{"compound": "amorphous SiO2 with 4.1 OH per nm²", "system": "band of the antisymmetric Si-O stretch of O bonded to C and Si (mixed with the skeletal bend at Si bonded to C and three O; O-C stretch of CH3 bonded to O; one mode per cell) at the reacting site after the step O-H* + Si(nPr)(OMe)3 → O-Si(nPr)(OMe)2* + MeOH, 1.5 nm² cell", "method": "rev-vdW-DF2", "remark": "not checked against measurements; one small patch, and a learned potential made the glass; the product may have lower forms", "IR intensity per cell with the field normal to the surface [km/mol]": 0.0}